r2SCAN with spin–orbit coupling run on rhombohedral In6PoO12 [R-3] finished: bandgap (r2SCAN, SOC included) = 1.14 eV
r2SCAN with spin–orbit coupling run on BaCr2O7 [C2/c] finished: bandgap (r2SCAN, SOC included) = 2.93 eV
r2SCAN with spin–orbit coupling run on rhombohedral MgGa2S4 [R-3m] finished: bandgap (r2SCAN, SOC included) = 1.68 eV
r2SCAN with spin–orbit coupling run on orthorhombic K(H2)(SH) [Pmc21] finished: bandgap (r2SCAN, SOC included) = 4.27 eV
r2SCAN with spin–orbit coupling run on monoclinic BSe2 [P21/c] finished: bandgap (r2SCAN, SOC included) = 1.96 eV
r2SCAN with spin–orbit coupling run on NaHgPO4 [Cmcm] finished: bandgap (r2SCAN, SOC included) = 2.15 eV
r2SCAN with spin–orbit coupling run on RuPSe [P21/c] finished: bandgap (r2SCAN, SOC included) = 0.34 eV
r2SCAN with spin–orbit coupling run on MgZrRhIn [F-43m] finished: bandgap (r2SCAN, SOC included) = 0.55 eV